Simulation summary

Calculations on Cs2P2SO5 in Imm2 with SevenNet-l3i5 (machine-learned potential) yield a formation energy per atom of -1.92 eV atom⁻¹.